Simulation summary

1. hafnium orthosilicate (HfSiO4) (I4_1/amd), La_Hf defect, charge +1, spin 1, about C1 symmetry, nucleus: Hf with 8 O at 2.04 to 2.29 Å, 2.08 Å from the atom with the most spin, mean of 2 alike: PBEsol on HSE06 geometries (remark: the defect's images may have set the spin's place; the isotropic part lacks core polarization) isotropic hyperfine coupling constant of ¹⁷⁷Hf -6.16 MHz, ¹⁷⁷Hf dipolar HFC A_dip (A∥ = A_iso + 2A_dip) -0.21 MHz
2. hafnium zirconate (HfZrO4) (Pc), N_O–N_O complex, polar orthorhombic phase, Hf and Zr in alternate (001) planes, charge -1, spin 1/2, on the O site with 2 Hf and 1 Zr at a mean 2.11 Å and the O site with 2 Hf and 2 Zr at a mean 2.19 Å, about C1 symmetry, nucleus: Hf with 1 N at 2.10 Å and 6 O at 2.11 to 2.25 Å, 2.1 Å from the atom with the most spin: HSE (remark: this charge is never the stable one; the isotropic part lacks core polarization) isotropic hyperfine coupling constant of ¹⁷⁷Hf -26.0 MHz, ¹⁷⁷Hf dipolar HFC A_dip (A∥ = A_iso + 2A_dip) 0.73 MHz
3. o-hafnium dioxide (Pca2_1), v_O–Al_Hf complex, charge +2, spin 1/2, on the O site with 4 Hf at a mean 2.18 Å, about C1 symmetry, nucleus: Hf with 7 O at 2.01 to 2.32 Å, 2.32 Å from the atom with the most spin: PBEsol on HSE06 geometries (remark: the electron may be partly the host's own; the isotropic part lacks core polarization) isotropic hyperfine coupling constant of ¹⁷⁷Hf -5.12 MHz, ¹⁷⁷Hf dipolar HFC A_dip (A∥ = A_iso + 2A_dip) 0.42 MHz
4. aluminium nitride (AlN), Y_Al–Hf_Al complex, charge 0, spin 1/2, about C1 symmetry, nucleus: Hf with 4 N at 2.02 to 2.10 Å, part of the defect and with the most spin: HSE (remark: hardly checked against measurements for such a metal; the orbital term is left out, and may be large; the isotropic part lacks core polarization) isotropic hyperfine coupling constant of ¹⁷⁷Hf 105 MHz, ¹⁷⁷Hf dipolar HFC A_dip (A∥ = A_iso + 2A_dip) 25.1 MHz
5. alpha-aluminium oxide (R-3c), Hf_Al–Ca_Al complex, charge -1, spin 1/2, about C3 symmetry, nucleus: Hf with 6 O at 2.06 to 2.13 Å, part of the defect and with the most spin: PBEsol on HSE06 geometries (remark: hardly checked against measurements for such a metal; the orbital term is left out, and may be large; the isotropic part lacks core polarization) isotropic hyperfine coupling constant of ¹⁷⁷Hf 96.6 MHz, ¹⁷⁷Hf dipolar HFC A_dip (A∥ = A_iso + 2A_dip) 13.3 MHz
6. alpha-quartz SiO2 (P3221), As on Si's site next to Hf on Si's site, charge 0, spin 1/2, about C1 symmetry, nucleus: Hf with 5 O at 1.91 to 2.84 Å, part of the defect, 3.24 Å from the atom with the most spin: PBEsol on HSE06 geometries (remark: this charge is never the stable one; the isotropic part lacks core polarization) isotropic hyperfine coupling constant of ¹⁷⁷Hf 2.67 MHz, ¹⁷⁷Hf dipolar HFC A_dip (A∥ = A_iso + 2A_dip) 0.27 MHz